DFT results

Sn₂Se₃Te [Pmn2₁, orthorhombic] by DFT (LDA) (remark: doubtful: it includes the strain energy of another functional's geometry) -> heat of formation -0.2 eV atom⁻¹
SiSn [F-43m] by PET-MAD-S 1.6 (machine-learned potential) -> heat of formation 0.2 eV atom⁻¹